compound, space group, theory, result
Sr3Al2N4, C2/c, r2SCAN + SOC, SOC-induced valence-band spin splitting 0.00 meV; valence-band linear Rashba/Dresselhaus spin-splitting coefficient 0.00 eV Å; CB spin splitting 0.00 meV; conduction-band spin-splitting coefficient α 0.00 eV Å
H6Mg2Ra, #123, r2SCAN + SOC, SOC-induced valence-band spin splitting 0.00 meV; valence-band linear Rashba/Dresselhaus spin-splitting coefficient 0.00 eV Å; CB spin splitting 0.00 meV; conduction-band spin-splitting coefficient α 0.00 eV Å
C6H4F8N2P4, P-1, r2SCAN + SOC, SOC-induced valence-band spin splitting 0.00 meV; valence-band linear Rashba/Dresselhaus spin-splitting coefficient 0.00 eV Å; CB spin splitting 0.00 meV; conduction-band spin-splitting coefficient α 0.00 eV Å
C13H15NO3, #2, r2SCAN + SOC, SOC-induced valence-band spin splitting 0.00 meV; valence-band linear Rashba/Dresselhaus spin-splitting coefficient 0.00 eV Å; CB spin splitting 0.00 meV; conduction-band spin-splitting coefficient α 0.00 eV Å
IrP3O9, P-1, r2SCAN + SOC, SOC-induced valence-band spin splitting 0.00 meV; valence-band linear Rashba/Dresselhaus spin-splitting coefficient 0.00 eV Å; CB spin splitting 0.00 meV; conduction-band spin-splitting coefficient α 0.00 eV Å
C13H10CrO5S, #2, r2SCAN + SOC, SOC-induced valence-band spin splitting 0.00 meV; valence-band linear Rashba/Dresselhaus spin-splitting coefficient 0.00 eV Å; CB spin splitting 0.00 meV; conduction-band spin-splitting coefficient α 0.00 eV Å
ordered Cs1.5Rb0.5NaAs, #156, r2SCAN + SOC, SOC-induced valence-band spin splitting 49 meV; CB spin splitting 0.00 meV
KAlO2, Pbca, r2SCAN + SOC, SOC-induced valence-band spin splitting 0.00 meV; valence-band linear Rashba/Dresselhaus spin-splitting coefficient 0.00 eV Å; CB spin splitting 0.00 meV; conduction-band spin-splitting coefficient α 0.00 eV Å
AcClHI, #160, r2SCAN + SOC, SOC-induced valence-band spin splitting 270 meV; CB spin splitting 0.00 meV; conduction-band spin-splitting coefficient α 0.11 eV Å
C32H26N2O12, #2, r2SCAN + SOC, SOC-induced valence-band spin splitting 0.00 meV; valence-band linear Rashba/Dresselhaus spin-splitting coefficient 0.00 eV Å; CB spin splitting 0.00 meV; conduction-band spin-splitting coefficient α 0.00 eV Å
TlAg2GaSe4, I-4, r2SCAN + SOC, SOC-induced valence-band spin splitting 0.00 meV; valence-band linear Rashba/Dresselhaus spin-splitting coefficient 0.26 eV Å; CB spin splitting 0.00 meV; conduction-band spin-splitting coefficient α 0.36 eV Å
ClFK, #139, r2SCAN + SOC, SOC-induced valence-band spin splitting 0.00 meV; valence-band linear Rashba/Dresselhaus spin-splitting coefficient 0.00 eV Å; CB spin splitting 0.00 meV; conduction-band spin-splitting coefficient α 0.00 eV Å
Na2Pd3S4, #70, r2SCAN + SOC, SOC-induced valence-band spin splitting 0.00 meV; valence-band linear Rashba/Dresselhaus spin-splitting coefficient 0.00 eV Å; CB spin splitting 0.00 meV; conduction-band spin-splitting coefficient α 0.00 eV Å
La2MoO10Se2, #2, r2SCAN + SOC, SOC-induced valence-band spin splitting 0.00 meV; valence-band linear Rashba/Dresselhaus spin-splitting coefficient 0.00 eV Å; CB spin splitting 0.00 meV; conduction-band spin-splitting coefficient α 0.00 eV Å
Ra3MgNb2O9, P-3m1, r2SCAN + SOC, SOC-induced valence-band spin splitting 0.00 meV; valence-band linear Rashba/Dresselhaus spin-splitting coefficient 0.00 eV Å; CB spin splitting 0.00 meV; conduction-band spin-splitting coefficient α 0.00 eV Å
C13H14O7, #15, r2SCAN + SOC, SOC-induced valence-band spin splitting 0.00 meV; valence-band linear Rashba/Dresselhaus spin-splitting coefficient 0.00 eV Å; CB spin splitting 0.00 meV; conduction-band spin-splitting coefficient α 0.00 eV Å